Calculated properties

Formula & Space group & Case & Functional & E$_{strain}$ [meV per atom] & Mean in-plane stress (negative in compression) [GPa] \\
\hline
BaSrZr$_{2}$O$_{6}$ (barium strontium zirconium oxide) & P4/mmm & (001)-plane biaxial strain: +1% & DFT-PBEsol & 3.007 & 3.561 \\